[DFT-r2SCAN] amorphous Ga-Zn oxide (Ga:Zn = 2:1), Ga atom (bonded to 5 O; 3.12 Å from the defect) at an O vacancy holding two H (charge 0; as two H on metals; the missing O was bonded to 2 Ga and 1 Zn; nearest metals Ga at 1.7 Å, Ga at 1.9 Å, Zn at 2.0 Å, Zn at 3.0 Å and Ga at 3.1 Å) (remark: not checked against measurements; a learned potential made the glass; with the core hole its sign may differ): Ga 1s BE shift (initial state only) vs. mean Ga BE of the defect-free film = 0.13 eV, initial-state chemical shift of the Ga 1s XPS binding energy from the same atom's defect-free value = 0.03 eV
[DFT-r2SCAN] amorphous InGaO_x (In/Ga = 1/5), Ga atom (bonded to 4 O; 2.49 Å from the defect) at an O vacancy holding one H (charge -1; as H on metal; the missing O was bonded to 1 In and 2 Ga; nearest metals Ga at 1.7 Å, In at 1.8 Å, Ga at 2.2 Å, Ga at 3.2 Å and Ga at 3.3 Å) (remark: not checked against measurements; a learned potential made the glass; metals trap two of the electrons, and in HSE06 such forms are almost never as stable as charge +1; without the cell's charged background, about 0.2 eV higher per unit of positive charge; with the core hole its sign may differ): Ga 1s BE shift (initial state only) vs. mean Ga BE of the defect-free film = -0.19 eV, initial-state chemical shift of the Ga 1s XPS binding energy from the same atom's defect-free value = -0.01 eV
[DFT-r2SCAN] amorphous In-Ga-Zn oxide (In:Ga:Zn = 1:2:1), Ga atom (bonded to 4 O; 2.58 Å from the defect) at interstitial H (charge -1; as a hydroxyl; nearest metals Zn at 2.5 Å, Zn at 2.5 Å, Ga at 2.6 Å, Ga at 2.6 Å and Ga at 2.9 Å) (remark: not checked against measurements; a learned potential made the glass; metals trap two of the electrons, and in HSE06 such forms are almost never as stable as charge +1; includes a lasting rearrangement of the glass; without the cell's charged background, about 0.2 eV higher per unit of positive charge; with the core hole its sign may differ): Ga 1s BE shift (initial state only) vs. mean Ga BE of the defect-free film = 0.29 eV, initial-state chemical shift of the Ga 1s XPS binding energy from the same atom's defect-free value = 0.29 eV
[DFT-r2SCAN] amorphous In-Ga oxide (In:Ga = 3:1), Ga atom (bonded to 4 O; 3.10 Å from the defect) at interstitial H (charge +1; as a hydroxyl; nearest metals Ga at 2.2 Å, In at 2.6 Å, In at 3.0 Å, Ga at 3.1 Å and In at 3.2 Å) (remark: not checked against measurements; a learned potential made the glass; without the cell's charged background, about 0.2 eV higher per unit of positive charge; with the core hole its sign may differ): Ga 1s BE shift (initial state only) vs. mean Ga BE of the defect-free film = -0.04 eV, initial-state chemical shift of the Ga 1s XPS binding energy from the same atom's defect-free value = 0.00 eV
[DFT-r2SCAN] amorphous GaZnO_x (Ga/Zn = 1/2), Ga atom (bonded to 5 O; to 4 O without the defect; 2.52 Å from the defect) at interstitial H (charge -1; as a hydroxyl; nearest metals Ga at 2.3 Å, Ga at 2.5 Å, Ga at 2.5 Å, Zn at 3.0 Å and Zn at 3.5 Å) (remark: not checked against measurements; a learned potential made the glass; metals trap two of the electrons, and in HSE06 such forms are almost never as stable as charge +1; without the cell's charged background, about 0.2 eV higher per unit of positive charge; with the core hole its sign may differ): Ga 1s BE shift (initial state only) vs. mean Ga BE of the defect-free film = 0.04 eV, initial-state chemical shift of the Ga 1s XPS binding energy from the same atom's defect-free value = -0.23 eV
[DFT-r2SCAN] amorphous GaZnO_x (Ga/Zn = 5/1), Ga atom (bonded to 4 O; 3.53 Å from the defect) at interstitial H (charge -1; as H on metal; nearest metals Zn at 1.7 Å, Ga at 1.7 Å, Ga at 2.6 Å, Ga at 2.6 Å and Ga at 3.3 Å) (remark: not checked against measurements; a learned potential made the glass; usually not the lowest form at this charge; without the cell's charged background, about 0.2 eV higher per unit of positive charge; with the core hole its sign may differ): Ga 1s BE shift (initial state only) vs. mean Ga BE of the defect-free film = 0.10 eV, initial-state chemical shift of the Ga 1s XPS binding energy from the same atom's defect-free value = -0.10 eV
[DFT-r2SCAN] amorphous In-Ga-Zn oxide (In:Ga:Zn = 1:3:2), Ga atom (bonded to 4 O; 3.31 Å from the defect) at an O vacancy holding one H (charge +1; as H on metal; the missing O was bonded to 2 In, 1 Ga and 1 Zn; nearest metals In at 2.0 Å, Zn at 2.1 Å, In at 2.4 Å, Ga at 3.0 Å and Ga at 3.3 Å) (remark: not checked against measurements; a learned potential made the glass; without the cell's charged background, about 0.2 eV higher per unit of positive charge; with the core hole its sign may differ): Ga 1s BE shift (initial state only) vs. mean Ga BE of the defect-free film = 0.11 eV, initial-state chemical shift of the Ga 1s XPS binding energy from the same atom's defect-free value = 0.10 eV
[DFT-r2SCAN] amorphous InGaO_x (In/Ga = 2/1), Ga atom (bonded to 4 O; to 5 O without the defect; 2.51 Å from the defect) at an O vacancy with one H 2.6 Å away (charge -1; as H on metal; the missing O was bonded to 3 In and 1 Ga; the metals nearest to the vacant site are In at 1.7 Å, Ga at 2.2 Å, In at 2.2 Å, Ga at 2.5 Å and Ga at 3.5 Å) (remark: not checked against measurements; a learned potential made the glass; metals trap two of the electrons, and in HSE06 such forms are almost never as stable as charge +1; without the cell's charged background, about 0.2 eV higher per unit of positive charge; with the core hole its sign may differ): Ga 1s BE shift (initial state only) vs. mean Ga BE of the defect-free film = 0.37 eV, initial-state chemical shift of the Ga 1s XPS binding energy from the same atom's defect-free value = 0.58 eV
[DFT-r2SCAN] amorphous mixed oxide of indium, gallium and zinc in the atomic proportions 1:4:1, Ga atom (bonded to 4 O; 2.98 Å from the defect) at an O vacancy holding one H (charge -1; as H on metal; the missing O was bonded to 2 Ga and 1 Zn; nearest metals Ga at 1.3 Å, Ga at 1.7 Å, Zn at 2.1 Å, Ga at 3.0 Å and Ga at 3.5 Å) (remark: not checked against measurements; a learned potential made the glass; metals trap two of the electrons, and in HSE06 such forms are almost never as stable as charge +1; without the cell's charged background, about 0.2 eV higher per unit of positive charge; with the core hole its sign may differ): Ga 1s BE shift (initial state only) vs. mean Ga BE of the defect-free film = -0.32 eV, initial-state chemical shift of the Ga 1s XPS binding energy from the same atom's defect-free value = -0.12 eV
[DFT-r2SCAN] amorphous mixed oxide of indium, gallium and zinc in the atomic proportions 1:1:4, Ga atom (bonded to 4 O; 3.56 Å from the defect) at an O vacancy holding one H (charge +1; as H on metal; the missing O was bonded to 1 In and 3 Zn; nearest metals Zn at 1.8 Å, Zn at 1.8 Å, Zn at 2.0 Å, In at 2.4 Å and Ga at 3.6 Å) (remark: not checked against measurements; a learned potential made the glass; without the cell's charged background, about 0.2 eV higher per unit of positive charge; with the core hole its sign may differ): Ga 1s BE shift (initial state only) vs. mean Ga BE of the defect-free film = -0.15 eV, initial-state chemical shift of the Ga 1s XPS binding energy from the same atom's defect-free value = -0.01 eV
[DFT-r2SCAN] amorphous mixed oxide of indium, gallium and zinc in the atomic proportions 1:3:6, Ga atom (bonded to 5 O; 3.61 Å from the defect) at an O vacancy holding two H (charge 0; as two H on metals; the missing O was bonded to 2 Ga and 1 Zn; nearest metals Ga at 1.8 Å, Ga at 1.9 Å, Zn at 2.5 Å, Ga at 2.6 Å and Zn at 3.2 Å) (remark: not checked against measurements; a learned potential made the glass; with the core hole its sign may differ): Ga 1s BE shift (initial state only) vs. mean Ga BE of the defect-free film = -0.06 eV, initial-state chemical shift of the Ga 1s XPS binding energy from the same atom's defect-free value = 0.02 eV
[DFT-r2SCAN] glassy Ga₂O₃, Ga atom (with a share of the trapped electrons; neighbours O at 1.83, 1.87 and 1.97 Å; nearest metal Ga at 2.52 Å; 1.8 Å from the defect) at an O vacancy (charge 0; the missing O was bonded to 3 Ga; nearest metals Ga at 1.4 Å, Ga at 1.8 Å, Ga at 2.2 Å, Ga at 2.8 Å and Ga at 3.0 Å) (remark: not checked against measurements; a learned potential made the glass; with the core hole its sign may differ): Ga 1s BE shift (initial state only) vs. mean Ga BE of the defect-free film = 0.03 eV, initial-state chemical shift of the Ga 1s XPS binding energy from the same atom's defect-free value = -0.02 eV